{"formula": "Ti2WRh", "case": "(110) film, approximately 9 Å thick", "xc": "PBEsol+DMFT", "calculated energy band gap [eV]": 0.00}
{"formula": "MnSb2", "sg": "Pa-3", "case": "(111) surface, 3.7 Å film", "xc": "PBEsol", "calculated energy band gap [eV]": 0.00}
{"formula": "Cs3RbF8", "sg": "Immm, no. 71", "xc": "HSE06", "calculated energy band gap [eV]": 0.00}
{"formula": "Sr2PdAg", "sg": "P4/mmm", "case": "(110) surface, 5.3 Å film", "xc": "HSE06", "calculated energy band gap [eV]": 0.00}
{"formula": "ZrPtSi", "sg": "P6_3mc, no. 186", "case": "(10-10) face, film 3.6 angstroms in thickness", "xc": "HSE06", "calculated energy band gap [eV]": 0.00}
{"formula": "TaRuRhGe", "case": "(100) film, ca. 8 Å thick, outermost rhodium exchanged for iridium", "xc": "PBEsol", "calculated energy band gap [eV]": 0.00}
{"formula": "Ba6ScPbO2", "sg": "Fm-3m", "xc": "LDA", "calculated energy band gap [eV]": 0.00}
{"formula": "HfIr2Zn", "sg": "Fm-3m, no. 225", "case": "(110) face, film 11.0 angstroms in thickness", "xc": "HSE06", "calculated energy band gap [eV]": 0.00}
{"formula": "Rb4Hg2O", "sg": "C2/m", "case": "(110) surface, 12.3 Å film", "xc": "vdW-DF3-opt1", "calculated energy band gap [eV]": 0.00}
{"formula": "ScZrPSe", "sg": "R3m, no. 160", "case": "(11-20) face, film 9.2 angstroms in thickness", "xc": "r2SCAN", "calculated energy band gap [eV]": 0.00}
{"formula": "HfZr3Ti4Mn4Ru4", "sg": "P-43m, no. 215", "xc": "PBEsol", "calculated energy band gap [eV]": 0.00}
{"formula": "Sb6Se6TeS2", "sg": "Cm, no. 8", "xc": "evGW@r²SCAN", "calculated energy band gap [eV]": 0.64}